Computed values

ScNbN2 (P-3m1, trigonal) was studied in PET-OMAD-S (machine-learned potential), where its G_VRH equals 148.3 GPa, its E_VRH equals 370.3 GPa, its maximum zone-centre vibrational frequency of the computational cell equals 661.7 cm^-1, its energy per atom referenced to the P63/mmc atomic arrangement equals 166.0 meV per atom, its Hill-averaged Poisson ratio equals 0.249 and its polycrystalline longitudinal sound velocity equals 8.304 km s⁻¹.
Fr4AuBr3 (Cmmm, orthorhombic) was studied in PET-MAD-S 1.6+D3(BJ) (machine-learned potential) (remark: doubtful: it relaxed to a cell whose proportions differ from the given one's by over 8%), where its G_VRH equals 3.00 GPa, its E_VRH equals 8.38 GPa, its Hill-averaged Poisson ratio equals 0.395, its polycrystalline longitudinal sound velocity equals 1.733 km s⁻¹, its aggregate shear-wave velocity VS equals 0.723 km s⁻¹ and its Debye temperature from elastic constants equals 67.00 K.
Within SevenNet-l3i5 (machine-learned potential), Rb2HgSnSe4 (I-42m, tetragonal) is found to have a G_VRH of 5.67 GPa, an E_VRH of 15.15 GPa, an elastic stiffness coefficient c11 of 24.38 GPa, an elastic stiffness coefficient c12 of 11.08 GPa, an elastic stiffness coefficient c13 of 6.17 GPa and an elastic stiffness coefficient c33 of 46.36 GPa.
ordered InP0.25As0.25Sb0.5 (I-42m, tetragonal) was studied in PET-OMat-S (machine-learned potential), where its G_VRH equals 22.29 GPa, its E_VRH equals 57.16 GPa, its maximum zone-centre vibrational frequency of the computational cell equals 265.0 cm^-1, its energy per atom referenced to the P-4m2 atomic arrangement equals -4.143 meV per atom, its Hill-averaged Poisson ratio equals 0.282 and its empirically estimated Vickers hardness equals 3.366 GPa.
Within MACE-MPA-0 (machine-learned potential), TiRu4Al3 (Cmmm, orthorhombic) is found to have a G_VRH of 114.1 GPa, an E_VRH of 287.1 GPa, a maximum zone-centre vibrational frequency of the computational cell of 330.6 cm^-1, an energy per atom referenced to the I4/mmm atomic arrangement of 14.55 meV per atom, a Hill-averaged Poisson ratio of 0.258 and a polycrystalline longitudinal sound velocity of 6.634 km s⁻¹.
ordered Cd0.4Hg0.4Zn0.2Se (I-4m2, tetragonal) was studied in PET-OMAD-S (machine-learned potential), where its G_VRH equals 16.25 GPa, its E_VRH equals 44.23 GPa, its elastic stiffness coefficient c11 equals 78.78 GPa, its elastic stiffness coefficient c12 equals 31.82 GPa, its elastic stiffness coefficient c13 equals 47.19 GPa and its elastic stiffness coefficient c33 equals 66.34 GPa.
Within DFT-PBEsol, MgSnF6 (R-3, rhombohedral) is found to have a G_VRH of 27.20 GPa, an E_VRH of 54.34 GPa, an elastic stiffness coefficient c11 of 47.14 GPa, an elastic stiffness coefficient c12 of -19.31 GPa and an elastic stiffness coefficient c13 of 17.45 GPa.
Within MACE-MPA-0 (machine-learned potential), YMgAsO (P4/nmm, tetragonal) is found to have a G_VRH of 32.25 GPa, an E_VRH of 84.81 GPa, an elastic stiffness coefficient c11 of 143.9 GPa, an elastic stiffness coefficient c12 of 57.97 GPa, an elastic stiffness coefficient c13 of 44.92 GPa and an elastic stiffness coefficient c33 of 112.4 GPa.
Within PET-OMAD-S (machine-learned potential), V7Mo (P4/mmm, tetragonal) is found to have a G_VRH of 12.55 GPa, an E_VRH of 36.77 GPa, an elastic stiffness coefficient c11 of 192.4 GPa, an elastic stiffness coefficient c12 of 185.3 GPa, an elastic stiffness coefficient c13 of 141.1 GPa and an elastic stiffness coefficient c33 of 239.1 GPa.
La3Sn4Ge2 (C2/m) was studied in MACE-MPA-0 (machine-learned potential), where its G_VRH equals 21.08 GPa, its E_VRH equals 55.93 GPa, its Hill-averaged Poisson ratio equals 0.327, its polycrystalline longitudinal sound velocity equals 3.465 km s⁻¹, its aggregate shear-wave velocity VS equals 1.758 km s⁻¹ and its Debye temperature from elastic constants equals 193.1 K.
Within PET-OMAD-S (machine-learned potential), Zn2TiTe4 (I-42m, tetragonal) is found to have a G_VRH of 11.92 GPa, an E_VRH of 31.00 GPa, an elastic stiffness coefficient c11 of 39.98 GPa, an elastic stiffness coefficient c12 of 21.74 GPa, an elastic stiffness coefficient c13 of 20.13 GPa and an elastic stiffness coefficient c33 of 31.50 GPa.
CoAg3Al3 (R3m, rhombohedral) was studied in EAM (force field), where its G_VRH equals 36.59 GPa, its E_VRH equals 98.84 GPa, its elastic stiffness coefficient c11 equals 179.7 GPa, its elastic stiffness coefficient c12 equals 92.07 GPa, its elastic stiffness coefficient c13 equals 76.92 GPa and its elastic stiffness coefficient c33 equals 150.2 GPa.
La4Ag2MgGa (R-3m, rhombohedral) was studied in PET-OMat-S (machine-learned potential), where its G_VRH equals 9.55 GPa, its E_VRH equals 26.73 GPa, its elastic stiffness coefficient c11 equals 64.73 GPa, its elastic stiffness coefficient c12 equals 42.50 GPa, its elastic stiffness coefficient c13 equals 27.83 GPa and its elastic stiffness coefficient c33 equals 75.47 GPa.
La3AsOS2 (C2/m, monoclinic) was studied in MACE-MPA-0+D3(BJ) (machine-learned potential), where its G_VRH equals 33.21 GPa, its E_VRH equals 85.56 GPa, its Hill-averaged Poisson ratio equals 0.288, its polycrystalline longitudinal sound velocity equals 4.484 km s⁻¹, its aggregate shear-wave velocity VS equals 2.446 km s⁻¹ and its Debye temperature from elastic constants equals 279.9 K.
Within MACE-MPA-0+D3(BJ) (machine-learned potential), BaAl2HfO6 (R-3, rhombohedral) is found to have a G_VRH of 46.11 GPa, an E_VRH of 120.6 GPa, an elastic stiffness coefficient c11 of 245.4 GPa, an elastic stiffness coefficient c12 of 83.51 GPa, an elastic stiffness coefficient c13 of 40.48 GPa and an elastic stiffness coefficient c33 of 156.7 GPa.
Mn3Pb (P4mm, tetragonal) was studied in MACE-MPA-0 (machine-learned potential) (remark: doubtful), where its G_VRH equals 40.65 GPa, its E_VRH equals 100.8 GPa, its elastic stiffness coefficient c11 equals 99.12 GPa, its elastic stiffness coefficient c12 equals 47.30 GPa, its elastic stiffness coefficient c13 equals 47.32 GPa and its elastic stiffness coefficient c33 equals 99.11 GPa.
CeIrAl4Sn2 (P4/mmm, tetragonal) was studied in PET-OMat-S (machine-learned potential), where its G_VRH equals 28.18 GPa, its E_VRH equals 75.16 GPa, its elastic stiffness coefficient c11 equals 128.9 GPa, its elastic stiffness coefficient c12 equals 42.93 GPa, its elastic stiffness coefficient c13 equals 64.44 GPa and its elastic stiffness coefficient c33 equals 83.71 GPa.
MgGeS3 (C2/c, monoclinic) was studied in MACE-MPA-0 (machine-learned potential), where its G_VRH equals 22.89 GPa, its E_VRH equals 58.89 GPa, its Hill-averaged Poisson ratio equals 0.286, its polycrystalline longitudinal sound velocity equals 5.049 km s⁻¹, its aggregate shear-wave velocity VS equals 2.762 km s⁻¹ and its Debye temperature from elastic constants equals 330.4 K.
Within MACE-MPA-0 (machine-learned potential), Ti2RhAl3 (Cmmm) is found to have a G_VRH of 61.97 GPa, an E_VRH of 162.4 GPa, a Hill-averaged Poisson ratio of 0.310, a polycrystalline longitudinal sound velocity of 6.658 km s⁻¹, an aggregate shear-wave velocity VS of 3.493 km s⁻¹ and a Debye temperature from elastic constants of 469.2 K.
Within SevenNet-0 (machine-learned potential), ordered Ba2Sr0.5Ca0.5NBi (Cmmm, orthorhombic) is found to have a G_VRH of 19.57 GPa, an E_VRH of 50.69 GPa, a Hill-averaged Poisson ratio of 0.295, a polycrystalline longitudinal sound velocity of 3.440 km s⁻¹, an aggregate shear-wave velocity VS of 1.855 km s⁻¹ and a Debye temperature from elastic constants of 192.6 K.
Sc2Ni3Cu3 (R32, rhombohedral) was studied in MACE-MPA-0 (machine-learned potential), where its G_VRH equals 27.12 GPa, its E_VRH equals 75.61 GPa, its elastic stiffness coefficient c11 equals 158.5 GPa, its elastic stiffness coefficient c12 equals 94.83 GPa, its elastic stiffness coefficient c13 equals 93.23 GPa and its elastic stiffness coefficient c33 equals 195.5 GPa.
Ca2Cd3Cu2 (C2/m) was studied in PET-OMat-S (machine-learned potential), where its G_VRH equals 20.19 GPa, its E_VRH equals 52.95 GPa, its Hill-averaged Poisson ratio equals 0.311, its polycrystalline longitudinal sound velocity equals 3.557 km s⁻¹, its aggregate shear-wave velocity VS equals 1.863 km s⁻¹ and its Debye temperature from elastic constants equals 220.8 K.
VGe (P213) was studied in PET-OMat-S (machine-learned potential), where its G_VRH equals 62.18 GPa, its E_VRH equals 163.7 GPa, its elastic stiffness coefficient c11 equals 260.1 GPa, its elastic stiffness coefficient c12 equals 92.97 GPa, its elastic stiffness coefficient c44 equals 50.94 GPa and its Hill-averaged Poisson ratio equals 0.317.
Within MACE-MPA-0 (machine-learned potential), CoAgNi4Al8 (P2/m, monoclinic) is found to have a G_VRH of 71.75 GPa, an E_VRH of 182.2 GPa, a Hill-averaged Poisson ratio of 0.269, a polycrystalline longitudinal sound velocity of 6.545 km s⁻¹, an aggregate shear-wave velocity VS of 3.677 km s⁻¹ and a Debye temperature from elastic constants of 507.9 K.